Calculated properties

Q: What does r²SCAN give for an O vacancy holding one H (charge 0; as H on metal; the missing O was bonded to 1 In and 2 Ga; nearest metals Ga at 1.8 Å, Ga at 2.0 Å, In at 2.5 Å, In at 2.6 Å and Ga at 3.5 Å) in amorphous In-Ga-Zn oxide (In:Ga:Zn = 2:3:1) (remark: not checked against measurements; a learned potential made the glass; it may ionize in a larger cell; this form is never the stable one in HSE06)?
A: The overall ESR hyperfine broadening from In, Ga and H nuclei (standard deviation σ) is 510.9 mT, the second-moment width √M2 of the full In, Ga and H ESR hyperfine envelope omitting the nucleus with the largest share of M2 is 60.4 mT and the participation ratio P of the spin distribution (~170-atom cell, whole cell = 1) is 0.058.

Task: estimate the LAK on r²SCAN geometries result for an O vacancy holding one H (charge 0; as H on metal; the missing O was bonded to 3 In and 1 Zn; nearest metals Zn at 1.8 Å, In at 2.2 Å, In at 2.4 Å, In at 2.6 Å and Zn at 3.0 Å) in amorphous InGaZnO4 (remark: not checked against measurements; a learned potential made the glass; it may ionize in a larger cell; this form is never the stable one in HSE06).
Answer: overall ESR hyperfine broadening from In, Ga and H nuclei (standard deviation σ) 111.5 mT, second-moment width √M2 of the full In, Ga and H ESR hyperfine envelope omitting the nucleus with the largest share of M2 20.8 mT and participation ratio P of the spin distribution (~170-atom cell, whole cell = 1) 0.032